Simulation summary

At the rev-vdW-DF2 level, the surface reaction SiHF_ads → SiH_ads + F_ads on single-crystal Ir(100) shows a length of the breaking F-Si bond in the transition state of 2.63 angstrom, a TS imaginary mode frequency with a frozen slab (absolute value) of 161 cm⁻¹, a net atomic Bader charges summed over the adsorbate in the transition state of 0.53 e and a ΔZPE‡ (forward) of -0.05 eV.